Compound; Space group; System; Theory; Remark; Result
rhombohedral KAlSbH; R3m; -; DFT-HSE06; -; theoretical E_gap 2.40 eV
monoclinic MnNb₂O₆; C2/m; -; PBEsol+DMFT; -; "largest local d moment surviving at long times in the paramagnet 4.832 μ_B; max. instantaneous d moment 4.850 μ_B"
trigonal YHf₂N₃; P3̄m1; +2% [0001] uniaxial strain, lateral dimensions fixed; DFT-PBEsol; -; lowest Γ-point phonon frequency excluding acoustic modes (imaginary reported as negative) 97.41 1/cm
monoclinic SrZn₂AlSi; C2; -; AM05; -; volume 19.1 A^3/atom
WMoRhAl9; P312; -; MACE-MPA-0 (machine-learned potential); -; E_f -0.28 eV per atom
monoclinic ordered Ta₀.₅Nb₀.₅W₀.₅Mo₁.₅; Pm; -; DFT-PBEsol; doubtful: it relaxed to a cell whose proportions differ from the given one's by over 8%; bulk modulus B 260 GPa
tetragonal NaAlO₂; I4̄2d; -; MACE-MPA-0 (machine-learned potential); -; volume 12.8 A^3/atom
monoclinic NbRh; P2/m; P = 3 GPa; PET-OMat-S (machine-learned potential); -; lowest Γ-point phonon frequency excluding acoustic modes (imaginary reported as negative) 86.09 1/cm